Calculated properties

KLaSeTe in R3m, rhombohedral was studied in r2SCAN+rVV10 shifted to the HSE06 gap, where its static index of refraction (electronic only) equals 2.36, its high-frequency dielectric constant equals 5.56, its real part of the complex refractive index at 589 nm equals 2.57, its long-wavelength birefringence equals 0.142, its Δn(589 nm) equals 0.222 and its E_onset (direct absorption, α = 1/μm) equals 2.92 eV. CaO10S6Sb10 in C2/c, monoclinic was studied in r2SCAN shifted to the HSE06 gap, where its static index of refraction (electronic only) equals 2.48, its high-frequency dielectric constant equals 6.17, its real part of the complex refractive index at 589 nm equals 2.70, its long-wavelength birefringence equals 0.115, its Δn(589 nm) equals 0.196 and its E_onset (direct absorption, α = 1/μm) equals 2.56 eV.